[HISS] Ba-Rh-Sn compound BaRh₂Sn in P6₃/mmc, no. 194, (10-10) face, 11.8 Å thick: D(E) averaged from about 0.2 eV below to about 0.2 eV above E_F = 0.432 states/eV per atom
[HSE12] CsLiPbSe2, (001) film, about 10 Å thick (on the ordered crystal's own axes): ionization potential = 4.3 eV
[r2SCAN+SOC] Mg5Au4Ge in P4/mmm, neutral Mg vacancy (site 3 of 3), 40-atom cell, from the pure elements (remark: doubtful: it includes the strain energy of another functional's geometry): formation energy E_f = 1.3 eV
[TM] cobalt silicide (Co₃Si) in Pm-3m, no. 221, neutral Si vacancy, 32-atom simulation cell, Co-rich chemical potentials (remark: doubtful: it includes the strain energy of another functional's geometry): formation energy E_f = 2.7 eV
[r2SCAN+rVV10] As2 Cu1 Mg2 O8 in P-1, no. 2, neutral He at an interstitial site, 26-atom host supercell, chemical potentials taken from the elemental phases (remark: doubtful: it includes the strain energy of another functional's geometry): formation energy E_f = 0.7 eV
[LDA] Al2B5N5As2 in R3m (remark: doubtful: it includes the strain energy of another functional's geometry): E_form = -0.6 eV per atom
[r2SCAN+SOC] Ti-Rh-Sn compound TiRh₂Sn in I4/mmm, no. 139, neutral Sn vacancy, 32-atom simulation cell (remark: doubtful: the average over energy may be far from the value at the Fermi level itself, and can even change the other way): D(E) averaged from about 0.4 eV below to about 0.4 eV above E_F = 0.412 states/eV per atom
[PBEsol] Ta-Pd-Zn compound TaPd₉Zn₂ in P4/mmm, no. 123, neutral Pd vacancy (site 1 of 4), 48-atom host supercell, chemical potentials taken from the elemental phases: formation energy E_f = 2.0 eV
[PBEsol+D3(BJ)] In-Ga-Bi compound InGa₄Bi in F-43m, no. 216, Tl-on-Ga substitution, x_Tl = 25%: D(E) averaged from about 0.4 eV below to about 0.4 eV above E_F = 0.454 states/eV per atom
[WC] Sc-Rh-Cu compound ScRhCu₄ in F-43m, no. 216, neutral Sc antisite on the Rh site, 24-atom simulation cell: D(E) averaged from about 0.4 eV below to about 0.4 eV above E_F = 0.629 states/eV per atom
[r2SCAN] Sc-Pd-Ag compound Sc₄Pd₂Ag, (0001) surface slab, ~15 Å thick, indexed on the ordered crystal's axes: electron work function = 2.7 eV
[PBEsol] Sr3In7Ga4 in P-1, neutral In vacancy (4-fold site), 28-atom cell, from the pure elements: formation energy E_f = 0.7 eV
[LDA] Ge1 I1 K1 O6 in P312, no. 149: CBM effective mass = 0.59 m_e
[r2SCAN+D3(BJ)-ATM] RbHgF2Br in P21/m, (010) surface, 9.7 Å film: ionization potential = 6.4 eV
[TM] Nb-Ir-Pd compound Nb₂IrPd, (110) surface slab, approximately 8 Å thick: D(E) averaged from about 0.2 eV below to about 0.2 eV above E_F = 0.892 states/eV per atom
[LDA] cobalt nickel silicide (CoNiSi) in Pnma, no. 62: D(E) averaged from about 0.4 eV below to about 0.4 eV above E_F = 0.791 states/eV per atom
[rev-vdW-DF2] In1 Si1 Te3 in P-31m, no. 162 (remark: doubtful: the gap is so narrow that the bands may be inverted): harmonic mean of the directional hole effective masses = 0.369 m_e
[r2SCAN+D3(BJ)] Sc-Zr-Zn compound ScZr₃Zn₈ in P3m1, no. 156, neutral Zn antisite on the Zr site (next to 3 Sc, 12 Zn and 1 Zr), 36-atom host supercell, chemical potentials taken from the elemental phases: formation energy E_f = 0.3 eV
[WC] Nb-W-Mo compound NbW₂Mo in F-43m, no. 216, (110) face, 11.2 Å thick (remark: doubtful: it includes the strain energy of another functional's geometry): E_surf = 3.3 J m-2
[LDA] Al5 As2 In1 Sb4 in P3m1, no. 156, Si-on-Al substitution (site 3 of 5), 1-in-20 replacement (remark: doubtful: the moment doesn't fit the electron count, so bands are partly filled on this k-mesh): total spin magnetic moment of the cell = 0.567 μ_B, maximum spin magnetic moment on a single atom = 0.077 μ_B
[LDA] (100) F3 Ge1 K1 surface in P2₁/m, no. 11, 13.5 Å thick: conduction band minimum below the vacuum level = 1.7 eV
[HSE06] sodium lithium chromium oxide (NaLi₂CrO₄) in I-42m, no. 121, (100) face, 7.5 Å thick: ionization potential = 6.2 eV
[PBEsol] indium aluminum arsenide (In₂AlAs₃) in P-3m1, no. 164, (10-10) face, 16.9 Å thick: D(E) averaged from about 0.2 eV below to about 0.2 eV above E_F = 0.405 states/eV per atom
[HISS+SOC] Nb-Ru-Al compound Nb₂RuAl₃, (10-10) surface slab, about 13 Å thick, orientation given in the ordered crystal's axes, with silicon in place of the outermost aluminum: theoretical E_g = 0.0 eV